Calculated properties

[ωB97X-D3(BJ)] gaseous Co(CO)(NO)(SMe2)⁺, doublet, cation of: carbonyl(dimethyl sulfide)(nitrosyl)cobalt: Hirshfeld spin population on the nitrosyl ligand = -0.84, Hirshfeld spin population on the dimethyl sulfide ligand = 0.03
[ωB97X-D3(BJ)] gaseous Co(CO)(NO)(NCMe)⁻, doublet, anion of: (acetonitrile)(carbonyl)(nitrosyl)cobalt (remark: the ion is at best metastable): Hirshfeld spin population on the nitrosyl ligand = 1.42, Hirshfeld spin population on the acetonitrile ligand = 0.12